With r2SCAN+rVV10, we obtain for NaTl₃Th₂Te₆ [#12] a heat of formation of -1.03 eV/atom.
Calculations on K₂TiGeSe₄ [#70] with r2SCAN+rVV10 yield a theoretical density of 3.40 g/cm³ and a cohesive energy per atom of 3.77 eV/atom.
With r2SCAN+rVV10, we obtain for NbIBrCl₃ [#4] a heat of formation of -1.20 eV/atom.
With DFT-r2SCAN, we obtain for stillwellite-type BaBPO₅ a computed smallest direct gap of 6.40 eV.
Calculations on Ge₃SeS₂ [#156] with DFT-r2SCAN yield a theoretical density of 4.48 g/cm³ and a cohesive energy per atom of 3.51 eV/atom.
With r2SCAN+U, we obtain for LaCo3O6 [C2/m] a heat of formation of -1.88 eV/atom.
Calculations on LiBeSb [#186] (element: Sb) with PBEsol, harmonic yield a one-dimensional root mean square displacement of antimony atoms at 298 K (PBEsol) of 0.079 angstrom.
Calculations on LaTc₂P₂ [#139] with DFT-r2SCAN yield a theoretical density of 7.38 g/cm³, a ΔE vs. competing phases of 4 meV/atom, a cohesive energy per atom of 5.67 eV/atom and a density of states at the Fermi energy of 0.47 per eV per atom.
With DFT-r2SCAN, we obtain for BaZn₂ [#191] a spectral width of the hyperbolic region of 0.00 eV, a chroma of 27, a CIELAB lightness of 85, a CIELAB a* of -8, a b* (yellowness/blueness) of 25 and a plasma energy (minimum over polarisation directions) of 4.50 eV.
Calculations on Li₂YS₂ [#194] with r2SCAN+rVV10 (remark: the magnetic order is undecided) yield a largest atomic magnetic moment of 0.29 Bohr magnetons, a saturation magnetization of 0.12 T, a Fermi-level spin polarization magnitude of 58 % and an energy change from FM to the most stable non-FM ordering of 1 meV per magnetic atom.
Calculations on LiFe₂NbO₆ [#146] with r2SCAN+U yield a potential well depth ΔE of the polar state of 60.6 meV/atom and a ferroelectric switching barrier of 147.4 meV/atom.
With DFT-HSE06, we obtain for Zn₂GeS₄ [#82] a computed smallest direct gap of 3.11 eV and a theoretical density of 3.74 g/cm³.
With DFT-r2SCAN, we obtain for NaH₂S(SeH) [#9] an electronic contribution to the dielectric constant of 3.02, a lowest Γ-point optical vibrational wavenumber of 45 cm^-1 and a maximum zone-center phonon frequency with LO-TO splitting of 2557 cm^-1.
Calculations on TlVO₃ [#57] with DFT-HSE06 yield a computed band gap of 4.03 eV.
With DFT-HSE06, we obtain for RbFeZnAs₂ [#119] a heat of formation of -0.43 eV/atom.
Calculations on Sr₂ScAsO₆ [#87] with DFT-PBEsol yield an electronic contribution to the dielectric constant of 4.42, a lowest Γ-point optical vibrational wavenumber of 17 cm^-1, a maximum zone-center phonon frequency with LO-TO splitting of 791 cm^-1 and a mean polar phonon frequency of 190 cm^-1.
Calculations on Mn₂ZnAs₂ [#115] with DFT-HSE06 yield a computed band gap of 0.37 eV.
Calculations on half-Heusler TiPtGe [F-43m] (temperature: 300) with Boltzmann equation in PET-MAD (on a structure that the potential relaxed and DFT didn't) yield a phonon mean free path at 50% cumulative lattice thermal conductivity at 300 K (BTE, machine-learning potential) of 279.3 nm.
Calculations on LiCuTeI₆ [#146] with r2SCAN+rVV10 yield a mean atomic volume of 35.1 Å³/atom.
Calculations on Tc₂C [#162] with DFT-r2SCAN yield a mean atomic volume of 11.7 Å³/atom.
With r2SCAN+rVV10, we obtain for Zr₂N₂ICl [#59] a magnetic moment of 0.00 μB per atom.
With DFT-r2SCAN, we obtain for LiTiRuGe [#216] a heat of formation of -0.52 eV/atom.
Calculations on Rb₃Ba₄O [#123] with r2SCAN+rVV10 yield a heat of formation of -0.54 eV/atom.
With r2SCAN+rVV10, we obtain for RbTlBaCr₂O₈ [#160] a heat of formation of -2.23 eV/atom.